First-principles data

At the GGA-PBEsol level, CdZnS<sub>2</sub> in No. 156 shows a formation energy of -0.69 eV per atom.